Simulation summary

| Crystal | Case | Method | Remark | log10 of the uptake rate on TiN(100) over that on SiO2 at 150 °C | log10 of the uptake rate on TiN(100) over that on SiO2 at 250 °C |
|---|---|---|---|---|---|
| bare TiN(100) vs. amorphous SiO2 (4.1 OH nm⁻²) | initial uptake of bis(cyclopentadienyl)dihydridomolybdenum after the inhibitor (dimethylamino)trimethylsilane (100 Pa; a full layer wherever it stays), under 10 Pa of precursor | transition-state theory on rev-vdW-DF2//r²SCAN+rVV10 (no better than guessing on published processes) | this method missed its lab check on sticking probabilities; first steps on ideal surfaces, not a film's selectivity; one patch of a glass that a learned potential made; the slab has a lower form; this approach missed its lab check on selectivity; uptake on SiO2 is rough; uptake on TiN(100) may be too high | 41.6 | 34.4 |